Calculated properties

When the (101) facet of scheelite-type GeO4Zr (8.8 Å thick) is calculated with TASK, the E_vac − E_CBM is 1.49 eV.
We ran SOGGA on the (100) surface of Ga3Al2Sb5 (C2) (4.8 Å film) and found that its E_vac − E_CBM is 4.33 eV.
When Cs2KMg2Te4Tl (Cm) is calculated with DFT-PBEsol, the average volume per atom is 40.5 Å³/atom.
When the (010) surface of InTaO3 (C2/m) (8.3 Å film) is calculated with DFT-PBEsol, the nearest-neighbor distance averaged over all atoms is 1.951 Å, the film thickness t from the outermost nuclear positions is 8.407 Å and the shortest interatomic distance d_min is 1.825 Å.